Simulation summary

orthorhombic Ba1 O3 Zn2 (space group Immm) by a thermal average over PBEsol's bands (fitted to HSE06's) -> electron conductivity effective mass (HSE06) 0.335 m_0